Compound; Case; Theory; Remark; Equilibrium defect charge state for EF at the monoclinic ZrO2 VBM [e]; Stable charge with the Fermi level at the CBM of monoclinic ZrO2 [e]
an O vacancy near the interface of monoclinic ZrO2(001) on amorphous SiO2; 4.9 Å into the amorphous SiO2 from interface 1, at a site bonded to 2 Si; TASK; "one site in one model; shallow levels aren't counted"; 2; 0.00